First-principles data

Q: What does r²SCAN-D4//ωB97X-D3(BJ) give for the gas-phase dissociative electron attachment e⁻ + Al(NEt2)3 → Al(NEt2)2 + NEt2⁻ (remark: not checked against measurements)?
A: The thermochemical threshold energy at 0 K is 3.01 eV.

Task: estimate the B2GP-PLYP-D3(BJ)//ωB97X-D3(BJ) result for Mo(NH2)2⁺ formation from gas-phase MoO(NH2)2 (e⁻ + MoO(NH2)2 → Mo(NH2)2⁺ + O + 2e⁻) (remark: not checked against measurements; a ground state's spin is unsure).
Answer: thermochemical threshold energy at 0 K 13.61 eV

Q: What does B2GP-PLYP-D3(BJ)//ωB97X-D3(BJ) give for the gas-phase dissociative electron attachment e⁻ + MgMe(OH) → MgMe⁻ + OH (remark: not checked against measurements)?
A: The thermochemical threshold energy at 0 K is 3.93 eV.

Q: What does PBE0-D3(BJ)//ωB97X-D3(BJ) give for the appearance of Cl⁺ from gaseous Al(GeH3)Cl2 under electron impact (co-products: Al(GeH3)Cl + 2 e⁻) (remark: not checked against measurements)?
A: The thermochemical threshold energy at 0 K is 17.82 eV.

Q: What does r²SCAN-D4//ωB97X-D3(BJ) give for the gas-phase dissociative electron attachment e⁻ + SbCl2(OEt) → SbCl2 + OEt⁻ (remark: not checked against measurements)?
A: The thermochemical threshold energy at 0 K is 1.42 eV.

Q: What does B2GP-PLYP-D3(BJ)//ωB97X-D3(BJ) give for the gas-phase dissociative ionization e⁻ + MoCl3(NCMe)2 → MoCl2(NCMe)2 + Cl⁺ + 2 e⁻ (NCMe: acetonitrile) (remark: not checked against measurements)?
A: The thermochemical threshold energy at 0 K is 16.34 eV.

Q: What does CCSD(T)//ωB97X-D3(BJ) give for the gas-phase dissociative ionization e⁻ + PH2(iPr) → PH(iPr) + H⁺ + 2 e⁻ (remark: not checked against measurements)?
A: The thermochemical threshold energy at 0 K is 17.04 eV.

Q: What does ωB97M-V//ωB97X-D3(BJ) give for the gas-phase dissociative ionization e⁻ + Re(O)Me → ReMe⁺ + O + 2 e⁻ (remark: not checked against measurements; includes a large, rough spin-orbit shift)?
A: The thermochemical threshold energy at 0 K is 13.61 eV.